Compound; Space group; Theory; Net magnetic moment [μB/atom]
EuPd5; F-43m; mBEEF; 1.1